Computed values

Substitutional indium on the tin site (In_{Sn}) in SnCaF6 (space group Fm-3m) (1 in 4) was studied in vdW-DF (remark: doubtful: it includes the strain energy of another functional's geometry), where its energy of substitution equals 2.85 eV.